{"compound": "Pd impurity at the Σ7 (21-30)[0001] symmetric tilt grain boundary in hexagonal close-packed Ru", "system": "solute at the most compressed Ru site of the GB, 1 atom per 0.61 nm²", "method": "r2SCAN", "remark": "this method missed its lab check", "energy change on moving the solute from a substitutional site in bulk Ru to the segregation site [eV]": -0.03}